Simulation summary

| Formula | Space group | Theory | Crystallographic density D_x [g/cc] | Mean NN distance [Å] | a-axis length [Å] | c-axis lattice parameter [Å] | Average of the 6 shortest interatomic distances from the Al site [Å] |
|---|---|---|---|---|---|---|---|
| Al3Se2 | R-3m | r2SCAN | 4.011 | 2.698 | 3.704 | 24.96 | 2.714 |